{"formula": "transition state of the gas-phase ligand exchange Hf(N(CH3)2)4 + SiH2Cl2 → Hf(N(CH3)2)3Cl + SiH2ClN(CH3)2", "case": "2-step reaction in the singlet state, step 2", "xc": "ωB97X-D3(BJ)", "Hf-N distance (bond that the reaction breaks) [Å]": 2.28, "Hf-N Mayer bond order (bond that the reaction breaks)": 0.46, "Si-Cl distance (bond that the reaction breaks) [Å]": 2.32, "Si-Cl Mayer bond order (bond that the reaction breaks)": 0.66, "Hf-Cl distance (bond that the reaction forms) [Å]": 2.63, "Hf-Cl Mayer bond order (bond that the reaction forms)": 0.51}